Simulation summary

Tl2SnTe5 [No. 140] by Meep, on r2SCAN+rVV10 -> ER of the wire-grid polarizer (WGP) at 248 nm 25.4 dB, transmittance of the wire-grid polariser at a wavelength of 248 nm 50 %